DFT results

monoclinic Ni<sub>3</sub>Cu<sub>4</sub> (C2/m, No. 12) was studied in LDA, where its density of states within about 0.2 eV of the Fermi energy equals 0.808 states/eV per atom. Within HSE, the (110) surface of Ti2MoCu (P4/mmm) (6.7 Å film) is found to have a density of states within about 0.2 eV of the Fermi energy of 0.634 states/eV per atom.